{"compound": "monoclinic MnWO3(SeO4)", "space_group": "C2/m", "method": "r2SCAN+U+rVV10", "density [g/cm3]": 5.47, "energy relative to competing phases [meV per atom]": 167}
{"compound": "hexagonal Ti2Ga2N", "space_group": "P-6m2", "method": "r2SCAN", "total magnetic moment per atom [μB per atom]": 0.00}